Computed values

MACE-MPA-0+D3(BJ) (machine-learned potential) predicts that Cs2HgF4 [No. 139] ((001) plane strained biaxially by +1.5%) has an E_strained − E_unstrained of 1.681 meV per atom and an average in-plane stress (σ_xx + σ_yy)/2 (tensile > 0) of 0.770 GPa.